Within TASK, Si on Hf's site near the interface of Hf0.5Zr0.5O2/SiO2 on Si(001) (0.8 Å into the amorphous SiO2 from interface 2, the first interface of SiO2 with Hf0.5Zr0.5O2, at a site bonded to 5 O) (remark: one site in one model; includes a wider rearrangement of the stack; not converged with the cell's size; the same calculation in HSE06 missed its lab check) is found to have an effective correlation energy U (charge -1) of -2.01 eV. Within HISS, an N vacancy near the interface of SiO2 on the polar faces of Al0.25Ga0.75N (0.7 Å into the Al0.25Ga0.75N from interface 2, the N face, (000-1), of Al0.25Ga0.75N against SiO2, at a site bonded to 1 Al + 2 Ga + 1 Si) (remark: one site in one model; the defect moves or rebonds away from this site; the same calculation in HSE06 missed its lab check) is found to have an effective correlation energy U (charge 0) of 0.31 eV.